Calculated properties

According to MACE-MPA-0 (machine-learned potential), rhombohedral Sn7S2Se5 (space group R-3m) (remark: without LO-TO splitting) has a highest zone-center phonon of 205 cm-1.